Crystal & Theory & Remark & Result \\
\hline
single Cu adatom on the W(110) surface whose outermost layer is one-quarter Sn & transition-state theory on PBEsol with r2SCAN+rVV10's prefactor & not checked against measurements; the added element's arrangement is assumed & adatom hop rate per path along the easy diffusion direction at 25 °C 0.056 s⁻¹; adatom hop rate per path along the easy diffusion direction at 100 °C 34 s⁻¹; adatom hop rate per path along the easy diffusion direction at 250 °C 50000 s⁻¹; adatom hop rate per path along the easy diffusion direction at 400 °C 2.8e+06 s⁻¹ \\
one Rh adatom on Rh(111) with substitutional Ir at x = 0.25 in the first atomic layer & transition-state theory on RPBE with PBEsol's prefactor & not checked against measurements; the added element's arrangement is assumed & adatom hop rate per path along the easy diffusion direction at 25 °C 200000 s⁻¹; adatom hop rate per path along the easy diffusion direction at 100 °C 5.3e+06 s⁻¹; adatom hop rate per path along the easy diffusion direction at 250 °C 2.2e+08 s⁻¹; adatom hop rate per path along the easy diffusion direction at 400 °C 1.8e+09 s⁻¹ \\
individual Al adatom on Cu(111) at +1.5% (tensile) in-plane biaxial strain & transition-state theory on RPBE with r2SCAN+rVV10's prefactor & not checked against measurements; only a scale, as the barrier is under 3 kT & adatom hop rate per path along the easy diffusion direction at 25 °C 4.9e+11 s⁻¹; adatom hop rate per path along the easy diffusion direction at 100 °C 6.9e+11 s⁻¹; adatom hop rate per path along the easy diffusion direction at 250 °C 1e+12 s⁻¹; adatom hop rate per path along the easy diffusion direction at 400 °C 1.2e+12 s⁻¹ \\
O/Ag(111) (single adatom) & transition-state theory on r2SCAN+rVV10 & this method missed its lab check on barriers & adatom hop rate per path along the easy diffusion direction at 25 °C 2.1e+07 s⁻¹; adatom hop rate per path along the easy diffusion direction at 100 °C 2.7e+08 s⁻¹; adatom hop rate per path along the easy diffusion direction at 250 °C 5.1e+09 s⁻¹; adatom hop rate per path along the easy diffusion direction at 400 °C 2.6e+10 s⁻¹ \\
a single W adatom on one layer of pseudomorphic Au on Ru(0001) & transition-state theory on r2SCAN+rVV10 & not checked against measurements; the adatom is metastable, as it's lower once it enters or rearranges the surface; functionals disagree on its spin; the added element's arrangement is assumed & adatom hop rate per path along the easy diffusion direction at 25 °C 1.5e+10 s⁻¹; adatom hop rate per path along the easy diffusion direction at 100 °C 4.1e+10 s⁻¹ \\
Zn_1 on bare monoclinic ZrO2(-111) & transition-state theory on r2SCAN+rVV10 & this method missed its lab check on barriers & adatom hop rate per path along the easy diffusion direction at 25 °C 6.6e+08 s⁻¹; adatom hop rate per path along the easy diffusion direction at 100 °C 5.2e+09 s⁻¹; adatom hop rate per path along the easy diffusion direction at 250 °C 5.4e+10 s⁻¹; adatom hop rate per path along the easy diffusion direction at 400 °C 2e+11 s⁻¹ \\
a single Rh adatom on TiN(111), with a full layer of O in the places of the next N & transition-state theory on r2SCAN+rVV10 & this method missed its lab check on barriers; an idealized termination & adatom hop rate per path along the easy diffusion direction at 25 °C 4.6e+08 s⁻¹; adatom hop rate per path along the easy diffusion direction at 100 °C 2.6e+09 s⁻¹; adatom hop rate per path along the easy diffusion direction at 250 °C 1.9e+10 s⁻¹; adatom hop rate per path along the easy diffusion direction at 400 °C 5.7e+10 s⁻¹ \\
single Ru adatom on the Mo(110) surface whose outermost layer is one-quarter Sb & transition-state theory on r2SCAN+rVV10 & not checked against measurements; the adatom is partly embedded, or the surface buckles under it; the added element's arrangement is assumed & adatom hop rate per path along the easy diffusion direction at 25 °C 8.7e-07 s⁻¹; adatom hop rate per path along the easy diffusion direction at 100 °C 0.0043 s⁻¹; adatom hop rate per path along the easy diffusion direction at 250 °C 68 s⁻¹; adatom hop rate per path along the easy diffusion direction at 400 °C 14000 s⁻¹ \\
a single Rh adatom on two layers of pseudomorphic Rh on Ir(111) & transition-state theory on PBEsol & not checked against measurements; functionals disagree on its spin; the added element's arrangement is assumed & adatom hop rate per path along the easy diffusion direction at 25 °C 1.2e+08 s⁻¹; adatom hop rate per path along the easy diffusion direction at 100 °C 9.1e+08 s⁻¹; adatom hop rate per path along the easy diffusion direction at 250 °C 9e+09 s⁻¹; adatom hop rate per path along the easy diffusion direction at 400 °C 3.2e+10 s⁻¹ \\
a single Cu adatom on Ta(100) & transition-state theory on r2SCAN+rVV10 & this method missed its lab check on barriers & adatom hop rate per path along the easy diffusion direction at 25 °C 0.68 s⁻¹; adatom hop rate per path along the easy diffusion direction at 100 °C 240 s⁻¹; adatom hop rate per path along the easy diffusion direction at 250 °C 180000 s⁻¹; adatom hop rate per path along the easy diffusion direction at 400 °C 7.4e+06 s⁻¹ \\
a single Ru adatom on two layers of pseudomorphic Cu on Co(0001) & transition-state theory on r2SCAN+rVV10 with RPBE's prefactor & not checked against measurements; the added element's arrangement is assumed; only a scale, as the barrier is under 3 kT & adatom hop rate per path along the easy diffusion direction at 25 °C 5.7e+11 s⁻¹; adatom hop rate per path along the easy diffusion direction at 100 °C 7.2e+11 s⁻¹; adatom hop rate per path along the easy diffusion direction at 250 °C 9.4e+11 s⁻¹; adatom hop rate per path along the easy diffusion direction at 400 °C 1.1e+12 s⁻¹ \\
a single H adatom on bare AlN(10-10) & transition-state theory on r2SCAN+rVV10 & this method missed its lab check on barriers & adatom hop rate per path along the easy diffusion direction at 25 °C 2.9e-11 s⁻¹; adatom hop rate per path along the easy diffusion direction at 100 °C 1.8e-06 s⁻¹; adatom hop rate per path along the easy diffusion direction at 250 °C 0.55 s⁻¹; adatom hop rate per path along the easy diffusion direction at 400 °C 650 s⁻¹ \\